With derived from a search for surface states (r²SCAN), we obtain for AgAl3As2Se2 (P-4m2) a share of the crystal's semilocal gap that the face keeps of 100 %.

Calculations on CdGaPS (R3m) with derived from a search for surface states (r²SCAN) yield a share of the crystal's semilocal gap that the face keeps of 100 %.

With derived from a search for surface states (r²SCAN), we obtain for Ca3Ga4O9 (Cmm2) (remark: may differ on a face or cut of like energy; a learned potential puts a cut that couldn't be used 0.14 J/m² lower) a share of the crystal's semilocal gap that the face keeps of 73 %.

Calculations on Sn3GeO8 (Immm) with derived from a search for surface states (r²SCAN) (remark: may differ on a face or cut of like energy) yield a share of the crystal's semilocal gap that the face keeps of 80 %.

Calculations on alpha-Mg₂GeO₄ with derived from a search for surface states (r²SCAN) yield a share of the crystal's semilocal gap that the face keeps of 96 %.

Calculations on ordered In₀.₅Al₀.₅P (I4̄2d) with derived from a search for surface states (r²SCAN) (remark: may differ on a face or cut of like energy) yield a share of the crystal's semilocal gap that the face keeps of 84 %.

With derived from a search for surface states (r²SCAN), we obtain for CaBiO3 (P21/c) (remark: may differ on a face or cut of like energy; the crystal distorts in a learned potential) a share of the crystal's semilocal gap that the face keeps of 100 %.

With derived from a search for surface states (r²SCAN), we obtain for chalcopyrite AgGaSe₂ (I4̄2d) (remark: may differ on a face or cut of like energy) a share of the crystal's semilocal gap that the face keeps of 100 %.

With derived from a search for surface states (r²SCAN+rVV10), we obtain for PrInS₂ (R3̄m) (remark: 4f levels left out) a share of the crystal's semilocal gap that the face keeps of 100 %.

Calculations on AgCd₂GaS₄ (Pmn2₁) with derived from a search for surface states (r²SCAN) (remark: may differ on a face or cut of like energy) yield a share of the crystal's semilocal gap that the face keeps of 96 %.

Calculations on Mg3BN3 (P63/mmc) with derived from a search for surface states (r²SCAN) yield a share of the crystal's semilocal gap that the face keeps of 86 %.

With derived from a search for surface states (r²SCAN), we obtain for Mg2Ge3O8 (R-3m) a share of the crystal's semilocal gap that the face keeps of 100 %.